Simulation summary

- Ca3Sr5N4Se in Cm: PET-OMat-S (machine-learned potential) (remark: doubtful: the cell and its end members may not have kept one structure) ΔE_mix vs. F-43m Ca8N4Se and F-43m Sr8N4Se -19.90 meV per atom